Computed values

Calculations on Ni₂Sc₃Si₃ in Cmcm with r2SCAN meta-GGA yield a density ρ of 4.47 g/cm³, an E_hull (compound itself excluded from the hull) of -3 meV atom⁻¹, an energy of cohesion of 5.33 eV/atom and a Fermi-level density of states of 0.31 per eV per atom.

With r2SCAN meta-GGA, we obtain for ZnCdSe₂ in P-4m2 a density ρ of 5.44 g/cm³, an E_hull (compound itself excluded from the hull) of 15 meV atom⁻¹ and an energy of cohesion of 2.69 eV/atom.

Calculations on W₂NbTaS₈ in Pmm2 with r2SCAN+D4 yield an average volume per atom of 19 A^3/atom.

Calculations on the (10-11) face of Co₈MnY₃ in R3m with r2SCAN meta-GGA yield an E_surf of 1.7 J/m².

With DFT (PBEsol), we obtain for the (210) face of TaHf₄ScGe₄ in P4/m a workfunction of 3.9 eV.

Calculations on CaRbSb in P4/nmm with r2SCAN meta-GGA yield a computed E_gap of 2.1 eV.

Calculations on Ag₈LuLa₇O₁₆ in P-1 with r2SCANh yield an enthalpy of formation of -2.4 eV/atom.

With r2SCAN+rVV10, we obtain for Sr₃As₂O₈ in R-3m an enthalpy of formation of -2.6 eV/atom. Measurements on Sr3As2O8 (R-3m) find a formation enthalpy of -800.7 kcal/mol (single crystal, 298 K).

Calculations on AgMn6As7O24 in P21/m with r2SCAN+U yield a density ρ of 4.54 g/cm³ and an E_hull (compound itself excluded from the hull) of 10 meV atom⁻¹.

Calculations on Hf₂SiAs₂Te in P-4m2 with r2SCAN meta-GGA yield a magnetic moment per atom of 0.0 Bohr magnetons per atom.

Calculations on Li2BaIn in Pmmn with r2SCAN meta-GGA yield an enthalpy of formation of -0.3 eV/atom.

Calculations on the (001) face of Sn₄NaSe₅ in I4/m with r2SCAN+rVV10 yield an E_surf of 0.3 J/m².

With r2SCAN+rVV10, we obtain for Pt₂Se₃ in R-3m a bulk modulus K of 59 GPa.

Calculations on InBaSb in P3m1 with r2SCAN+rVV10 yield a density ρ of 5.79 g/cm³, an E_hull (compound itself excluded from the hull) of 65 meV atom⁻¹ and an energy of cohesion of 3.41 eV/atom.

With r2SCAN meta-GGA, we obtain for Ga₃CuPr₂ in P3m1 an enthalpy of formation of -0.6 eV/atom.

Calculations on SnPd₆Sc in Fm-3m with r2SCAN meta-GGA yield a bulk modulus K of 165 GPa.

With r2SCAN+rVV10, we obtain for perovskite CrHoO₃ an average volume per atom of 11 A^3/atom.

With r2SCAN meta-GGA, we obtain for SnAuTi₆ in Pm-3 a magnetic moment per atom of 0.0 Bohr magnetons per atom.

Calculations on the (001) face of Ir₂FeU in P4/mmm (slab: large) with RPBE yield a DFT-RPBE adsorption energy E_ads of O of -0.90 eV.

With r2SCAN meta-GGA, we obtain for Hf₃Ba₂O₈ in C2/m a bulk modulus K of 112 GPa.

Calculations on Pb2TeO5 in C2/c with G0W0@r2SCAN yield a computed G₀W₀ quasiparticle band gap of 3.79 eV.

Calculations on stannite-type SnCdCu₂Te₄ with r2SCAN meta-GGA yield an enthalpy of formation of -0.3 eV/atom.

Calculations on a neutral Fe vacancy in L10 FePt in P4/mmm with r2SCAN meta-GGA yield a net magnetic moment of the vacancy supercell relative to the pristine supercell of -1.93 Bohr magnetons.

With r2SCAN+rVV10, we obtain for ScB₄ in P4/mbm a magnetic moment per atom of 0.0 Bohr magnetons per atom.

Calculations on WCa₂O₅ in P2₁/c with r2SCAN meta-GGA yield an average volume per atom of 13 A^3/atom.

With r2SCAN meta-GGA, we obtain for the (110) surface of SmPd3Se4 in Pm-3n a r²SCAN adsorption energy E_ads of molecularly adsorbed CH₄ of -0.11 eV.

Calculations on a neutral Va_Se center in V₂FeSe₅ in Cmcm with r2SCAN+rVV10 yield a net magnetic moment of the vacancy supercell relative to the pristine supercell of 0.19 Bohr magnetons.

Calculations on Rh2IrTe6 in C2/m with r2SCAN meta-GGA yield a bulk modulus K of 89 GPa.

With r2SCAN meta-GGA, we obtain for SnSr₄O₆ in R-3c a density ρ of 5.51 g/cm³, an E_hull (compound itself excluded from the hull) of 25 meV atom⁻¹ and an energy of cohesion of 5.24 eV/atom.

With band alignment (HSE06, as a correction to r2SCAN+rVV10), we obtain for the (001) face of ZrS₃ in P2₁/m a band-edge margin for hydrogen production at pH 7 with the HSE06 hybrid functional of -0.57 eV, a HSE06 driving force for water oxidation at pH 7 of 1.22 eV and a minimum HSE06 band-edge margin of the lowest-energy surface for straddling the water redox potentials at neutral pH of -0.57 eV.

With the study of a defect (r2SCAN+rVV10, along one configuration coordinate), we obtain for a Fe_Si center in SnCd₂SiAs₄ in I-4 a defect luminescence FWHM at 300 K of 0.18 eV.

Calculations on GaRh₂Li₃ in P-3m1 with r2SCAN meta-GGA yield a computed E_gap of 0.0 eV.